Calculated properties

| crystal | system | theory | remark | average binding energy per atom of the supported cluster, free-atom reference (positive = bound) [eV] | fragmentation energy into adsorbed clusters of 2 and 2 atoms [eV] |
|---|---|---|---|---|---|
| Bi4/4H-SiC(0001):H (one H on each top-layer Si) | lowest-energy structure found, unreacted with the surface | rev-vdW-DF2 | the same calculation in r2SCAN+rVV10 missed its lab check | 2.35 | 3.00 |